Cu3Au12In (P4/mmm, tetragonal) was studied in r²SCAN, where its ⟨q_Bader⟩(Cu) equals 0.42 e, its ⟨q_Bader⟩(Au) equals -0.18 e and its ⟨q_Bader⟩(In) equals 0.93 e.

Within r²SCAN, Sc2Ru2In (Immm, orthorhombic) is found to have a ⟨q_Bader⟩(Sc) of 1.52 e, a ⟨q_Bader⟩(Ru) of -1.44 e and a ⟨q_Bader⟩(In) of -0.16 e.